First-principles data

wurtzite GaSb (P63mc) by PBEsol => density 5.569 g/cm³, mean distance to the nearest neighbour 2.644 Å, lattice constant a 4.309 Å, lattice constant c 7.102 Å, mean distance from the Sb site to its 4 nearest neighbours 2.647 Å [expt.: GaSb (F-43m): density = 5.6137 g/cm³ (single crystal, 298 K)]
aluminum orthoniobate (P-4m2, #115) by PBEsol => density 5.219 g/cm³, mean distance to the nearest neighbour 1.902 Å, lattice constant a 3.379 Å, lattice constant c 5.126 Å, mean distance from the Al site to its 4 nearest neighbours 1.903 Å
silver monoiodide (Fm-3m, #225) by PBE => density 6.687 g/cm³, mean distance to the nearest neighbour 3.078 Å, lattice constant a 6.155 Å, mean distance from the I site to its 6 nearest neighbours 3.078 Å [expt.: AgI (iodargyrite, P63mc): density = 5.683 g/cm³ (X-ray)]
dimercury difluoride (I4/mmm, #139) by r2SCAN+D3(BJ) => density 10.11 g/cm³, mean distance to the nearest neighbour 2.177 Å, lattice constant a 3.610 Å, lattice constant c 11.07 Å, mean distance from the F site to its first shell of neighbours 2.177 Å [expt.: density = 8.73 g/cm³ (288 K), a = 3.66, c = 10.9 Å (calomel type (D3_1))]
ordered PbS0.4Se0.6 (R-3m, #166) by PBE => density 7.705 g/cm³, mean distance to the nearest neighbour 3.050 Å, lattice constant a 4.335 Å, lattice constant c 53.11 Å, mean distance from the Pb site to its 6 nearest neighbours 3.066 Å
galena (lead monosulfide) by PBEsol => density 7.733 g/cm³, mean distance to the nearest neighbour 2.951 Å, lattice constant a 5.901 Å, mean distance from the Pb site to its 6 nearest neighbours 2.951 Å [expt.: density = 7.6 g/cm³ (rock salt, 300 K), a = 5.94 Å (300 K)]
zinc-blende NbN (F-43m) by PBE => density 6.556 g/cm³, mean distance to the nearest neighbour 2.064 Å, lattice constant a 4.767 Å, shortest distance from Nb to another atom 2.064 Å [expt.: NbN (phase not stated): density = 8.4 g/cm³ (298 K)]
InGaSe2 (I222) by PBE => density 5.353 g/cm³, mean distance to the nearest neighbour 2.700 Å, lattice constant a 6.607 Å, lattice constant b 7.978 Å, lattice constant c 8.063 Å, mean distance from the Se site to its 2 nearest neighbours 2.554 Å